{"formula": "gaseous hmds⁺", "case": "singlet, rearranged, cation of: bis(trimethylsilyl)aminyl radical", "xc": "ωB97X-D3(BJ)", "zero-point energy correction [eV]": 6.338}
{"formula": "ZrO2", "sg": "P42/nmc", "case": "S on O's site", "xc": "HSE06 hybrid DFT", "nearest-neighbour S–O distance, charge state +6 [Å]": 1.54, "Δr(S) from the lattice site, q = +6 [Å]": 1.95, "nearest-neighbour S–O distance, charge state +2 [Å]": 1.65, "Δr(S) from the lattice site, q = +2 [Å]": 0.09, "nearest-neighbour S–Zr distance, charge state 0 [Å]": 2.40, "Δr(S) from the lattice site, q = 0 [Å]": 0.01}